According to DD-PBE0, the O-site N dopant in low-density a-InGaZnO4 (5.24 g/cc) (remark: a learned potential made the glass; not checked against measurements, and a related check on crystals missed; a single hole may be bound too weakly) has a standard deviation over sites of the effective correlation energy U of 0.60 eV.

At the HSE06 (relaxed in HSE06) level, N_O in amorphous In-Ga-Zn-O (In:Ga:Zn = 2:1:1) (remark: a learned potential made the glass; not checked against measurements, and a related check on crystals missed) shows a standard deviation over sites of the effective correlation energy U of 0.59 eV.

According to HSE06 (relaxed in HSE06), oxygen interstitial (O_i) in a-In-Ga-Zn-O with In:Ga:Zn = 5:1:6 (remark: a learned potential made the glass; not checked against measurements, and a related check on crystals missed) has a standard deviation over sites of the effective correlation energy U of 0.39 eV.

According to DD-PBE0, N on O's site in amorphous In-Ga-Zn oxide (In:Ga:Zn = 1:1:4) (remark: a learned potential made the glass; not checked against measurements, and a related check on crystals missed; a single hole may be bound too weakly) has a standard deviation over sites of the effective correlation energy U of 0.63 eV.

At the HSE06 (relaxed in HSE06) level, the N_O defect in a-In-Ga-O (In/Ga = 2/1) (remark: a learned potential made the glass; not checked against measurements, and a related check on crystals missed) shows a standard deviation over sites of the effective correlation energy U of 0.62 eV.

According to DD-PBE0, N_O in amorphous In-Ga-Zn-O (In:Ga:Zn = 3:2:1) (remark: a learned potential made the glass; not checked against measurements, and a related check on crystals missed; a single hole may be bound too weakly) has a standard deviation over sites of the effective correlation energy U of 0.31 eV.

According to HISS, N_O in amorphous In-Ga-Zn-O (In:Ga:Zn = 2:3:1) (remark: a learned potential made the glass; not checked against measurements, and a related check on crystals missed; a single hole may be bound too weakly) has a standard deviation over sites of the effective correlation energy U of 0.72 eV.

According to HSE06 (relaxed in HSE06), oxygen interstitial (O_i) in a-In-Ga-Zn-O with In:Ga:Zn = 1:2:1 (remark: a learned potential made the glass; not checked against measurements, and a related check on crystals missed) has a standard deviation over sites of the effective correlation energy U of 0.45 eV.